First-principles data

With DLPNO-CCSD(T)/CBS//B3LYP-D4 plus ωB97M-V/SMD solvation, we obtain for the aqueous oxidation of the Si-Si bond of SiF3-SiH2BH3⁻ (a cluster model of boron-doped silicon) by H2O2 (3 further explicit waters, etchant at 1 mol/L, multistep oxidation) (remark: this method missed its lab check) a Gibbs energy of the reactant complex relative to the separated reactants (25 °C) of 35.5 kJ/mol, a Gibbs energy of the intermediate relative to the separated reactants (adduct, 25 °C) of 72.1 kJ/mol, a Gibbs energy of the second transition state relative to the separated reactants (Si-O forms, Si-Si breaks, O-O breaks and H transfer, 25 °C) of 92.0 kJ/mol and a Gibbs energy of the product complex relative to the separated reactants (25 °C) of -506.2 kJ/mol.

Calculations on the aqueous-phase oxidation of Si(GeH3)(OH)2-GeH3 (a cluster representing SiGe) at the Si-Ge bond by the HO2⁻ ion (4 further explicit waters, etchant at 1 mol/L, multistep oxidation) with LC-ωPBE-D3(BJ)/SMD//B3LYP-D4 (remark: this method missed its lab check) yield a Gibbs energy of the reactant complex relative to the separated reactants (25 °C) of -15.0 kJ/mol, a Gibbs energy of the first transition state relative to the separated reactants (Si-O forms, 25 °C) of 25.5 kJ/mol, a Gibbs energy of the intermediate relative to the separated reactants (adduct, 25 °C) of 7.8 kJ/mol, a Gibbs energy of the second transition state relative to the separated reactants (Ge-O forms, Si-Ge breaks, O-O breaks and H transfer, 25 °C) of 47.8 kJ/mol and a Gibbs energy of the product complex relative to the separated reactants (25 °C) of -479.4 kJ/mol.

With LC-ωPBE-D3(BJ)/SMD//B3LYP-D4, we obtain for the aqueous cleavage of the Al-O bond of Al(OH)2(H2O)-OSi(OH)3 (a cluster model of a silicate of Al) by OH⁻ (3 further explicit waters, etchant at 1 mol/L, hydrolysis) (remark: this method missed its lab check; includes the metal's uptake of water; the metal may hold too few waters; forms with a further bridge, which can be much lower, were left out) a Gibbs energy of the reactant complex relative to the separated reactants (25 °C) of -67.1 kJ/mol, a Gibbs energy of the transition state relative to the separated reactants (Al-O breaks, 25 °C) of -13.1 kJ/mol and a Gibbs energy of the product complex relative to the separated reactants (25 °C) of -50.7 kJ/mol.

Calculations on the aqueous cleavage of the Zr-N bond of ZrF3-NHZr(OH)3 (a cluster model of the oxidised surface of a nitride of Zr) by OH⁻ (3 further explicit waters, etchant at 1 mol/L, hydrolysis) with PBE0-D3(BJ)/SMD//B3LYP-D4 (remark: this method missed its lab check; includes the metal's uptake of water; the metal may hold too few waters; forms with a further bridge, which can be much lower, were left out) yield a Gibbs energy of the reactant complex relative to the separated reactants (25 °C) of -194.5 kJ/mol.

Calculations on the aqueous cleavage of the Si-Si bond of SiH(OSiH3)2-SiH3 (a cluster model of silicon's native oxide) by HF2⁻ with NH4⁺ (3 further explicit waters, etchant at 1 mol/L, its parts already together, associative path) with ωB97M-V/SMD//B3LYP-D4 (remark: this method missed its lab check) yield a Gibbs energy of the reactant complex relative to the separated reactants (25 °C) of 39.2 kJ/mol, a Gibbs energy of the first transition state relative to the separated reactants (Si-F forms and 2 H transfers, 25 °C) of 54.9 kJ/mol, a Gibbs energy of the intermediate relative to the separated reactants (adduct, 25 °C) of 35.6 kJ/mol, a Gibbs energy of the second transition state relative to the separated reactants (Si-Si breaks and 2 H transfers, 25 °C) of 72.9 kJ/mol and a Gibbs energy of the product complex relative to the separated reactants (25 °C) of -121.4 kJ/mol.

With ωB97M-V/SMD//B3LYP-D4, we obtain for Ge-H scission in the SiGe cluster model Ge(SiH3)3-H by H2O, assisted by H3PO4, in water (3 further explicit waters, etchant at 1 mol/L, direct path with no adduct) (remark: this method missed its lab check) a Gibbs energy of the reactant complex relative to the separated reactants (25 °C) of 33.1 kJ/mol, a Gibbs energy of the transition state relative to the separated reactants (Ge-O forms, Ge-H breaks and H transfer, 25 °C) of 150.2 kJ/mol and a Gibbs energy of the product complex relative to the separated reactants (25 °C) of 41.9 kJ/mol.

Calculations on the rupture of the Ti–N linkage of TiF3-NHTi(OH)3, a molecular model of the oxidised titanium nitride surface, by the F⁻ anion in aqueous medium (3 further explicit waters, etchant at 1 mol/L, a path on which the metal first binds the new group) with ωB97M-V/SMD//B3LYP-D4 (remark: this method missed its lab check; includes the metal's uptake of water; the metal may hold too few waters; forms with a further bridge, which can be much lower, were left out) yield a Gibbs energy of the reactant complex relative to the separated reactants (25 °C) of -76.4 kJ/mol, a Gibbs energy of the first transition state relative to the separated reactants (Ti-F forms, 25 °C) of -42.0 kJ/mol, a Gibbs energy of the intermediate relative to the separated reactants (with the bond whole and a new group other than water on the metal, 25 °C) of -102.8 kJ/mol and a Gibbs energy of the product complex relative to the separated reactants (25 °C) of -163.2 kJ/mol.

Calculations on the aqueous cleavage of the Si-N bond of Si(CH3)(NH2)2-NHSiH3 (a cluster model of SiCN) by HO2⁻ (keeping its O-O bond) (3 further explicit waters, etchant at 1 mol/L, associative path) with ωB97M-V/SMD//B3LYP-D4 (remark: this method missed its lab check) yield a Gibbs energy of the reactant complex relative to the separated reactants (25 °C) of 13.8 kJ/mol, a Gibbs energy of the first transition state relative to the separated reactants (Si-O forms, 25 °C) of 41.5 kJ/mol, a Gibbs energy of the first intermediate relative to the separated reactants (adduct, 25 °C) of 39.1 kJ/mol, a Gibbs energy of the second transition state relative to the separated reactants (H transfer, 25 °C) of 66.7 kJ/mol, a Gibbs energy of the second intermediate relative to the separated reactants (adduct, 25 °C) of 62.7 kJ/mol and a Gibbs energy of the product complex relative to the separated reactants (25 °C) of -14.7 kJ/mol.

Calculations on the aqueous cleavage of the Si-N bond of Si(OH)3-NH2 (a cluster model of silicon nitride) by HF2⁻ (6 further explicit waters, etchant at 1 mol/L, associative path) with PBE0-D3(BJ)/SMD//B3LYP-D4 (remark: this method missed its lab check) yield a Gibbs energy of the reactant complex relative to the separated reactants (25 °C) of -9.2 kJ/mol, a Gibbs energy of the first transition state relative to the separated reactants (Si-F forms, 25 °C) of 24.7 kJ/mol, a Gibbs energy of the intermediate relative to the separated reactants (adduct, 25 °C) of -26.4 kJ/mol, a Gibbs energy of the second transition state relative to the separated reactants (Si-N breaks, 25 °C) of -17.9 kJ/mol and a Gibbs energy of the product complex relative to the separated reactants (25 °C) of -49.6 kJ/mol.

Calculations on HF2⁻-induced rupture of the Ge–Ge bond in the model germanium cluster Ge(OH)3-GeH3 in water with NH4⁺ present (3 further explicit waters, etchant at 1 mol/L, its parts already together, associative path) with PBE0-D3(BJ)/SMD//B3LYP-D4 (remark: this method missed its lab check) yield a Gibbs energy of the reactant complex relative to the separated reactants (25 °C) of 22.9 kJ/mol, a Gibbs energy of the first transition state relative to the separated reactants (Ge-F forms and H transfer, 25 °C) of 47.0 kJ/mol, a Gibbs energy of the first intermediate relative to the separated reactants (adduct, 25 °C) of 31.1 kJ/mol, a Gibbs energy of the second transition state relative to the separated reactants (Ge-Ge breaks, 25 °C) of 144.3 kJ/mol, a Gibbs energy of the second intermediate relative to the separated reactants (with the bond broken and a new group on the center, 25 °C) of 135.3 kJ/mol and a Gibbs energy of the third transition state relative to the separated reactants (H transfer, 25 °C) of 140.8 kJ/mol.

With LC-ωPBE-D3(BJ)/SMD//B3LYP-D4, we obtain for aqueous cleavage of the Ge-O bond in Ge(GeH3)3-OGeH3 (cluster model of germanium's native oxide) by HF (3 further explicit waters, etchant at 1 mol/L, associative path) (remark: this method missed its lab check) a Gibbs energy of the reactant complex relative to the separated reactants (25 °C) of 10.8 kJ/mol, a Gibbs energy of the intermediate relative to the separated reactants (adduct, 25 °C) of 17.3 kJ/mol and a Gibbs energy of the product complex relative to the separated reactants (25 °C) of 13.3 kJ/mol.

With LC-ωPBE-D3(BJ)/SMD//B3LYP-D4, we obtain for the aqueous cleavage of the Ga-O bond of Ga(OH)2(H2O)-OIn(OH)2(H2O) (a cluster model of an oxide of In, Ga, Zn or Sn, such as IGZO or ITO) by H2O2 (keeping its O-O bond) (3 further explicit waters, etchant at 1 mol/L, a path on which the metal first binds the new group) (remark: this method missed its lab check; includes the metal's uptake of water; the metal may hold too few waters; forms with a further bridge, which can be much lower, were left out) a Gibbs energy of the reactant complex relative to the separated reactants (25 °C) of -41.8 kJ/mol, a Gibbs energy of the first transition state relative to the separated reactants (Ga-O forms and H transfer, 25 °C) of -23.0 kJ/mol, a Gibbs energy of the intermediate relative to the separated reactants (with the bond whole and a new group other than water on the metal, 25 °C) of -35.1 kJ/mol, a Gibbs energy of the second transition state relative to the separated reactants (Ga-O breaks, 25 °C) of 0.8 kJ/mol and a Gibbs energy of the product complex relative to the separated reactants (25 °C) of -20.1 kJ/mol.